First-principles data

| Crystal | Symmetry | Method | Result |
|---|---|---|---|
| monoclinic Sr3Fe2WO9 | C2/m | r2SCAN+U | spacing between the uppermost valence band and the next one of like spin 0.00 eV |
| monoclinic Sr4InP | C2/c | r2SCAN meta-GGA | net magnetization 0.00 μ_B/atom |